1. V_O near the a-SiO2/β-Ga2O3(-201) interface, 5.7 Å into the amorphous SiO2 from interface 1, at a site bonded to 2 Si: TASK (remark: one site in one model; not converged with the cell's size; the same calculation in HSE06 missed its lab check) E(+2/0) − E_V(β-Ga2O3) 1.21 eV